Computed values

When tetragonal Au4 Ga1 Sr2 Zn3 [P-4m2] is calculated with DFT-PBEsol, the electronic DOS in a window of about ±0.4 eV centered on the Fermi energy is 0.430 states/eV per atom.